r2SCAN on r2SCAN+rVV10 geometries gives a surface Ir atom (bonded to H and 9 Ir, and to C of the adsorbate; level with the adsorbate-free surface's top heavy atom) beside intact adsorbed CoCp2 on clean Ir(111) surface (adsorbed at a surface density of 0.98 × 10¹⁴ per cm²) (remark: partly dissociated, with a bond stretched by over 18%) a Bader charge of Ir (ground state) of -0.01 e and a Bader charge of Ir (with the core hole, counting its charge) of -0.16 e.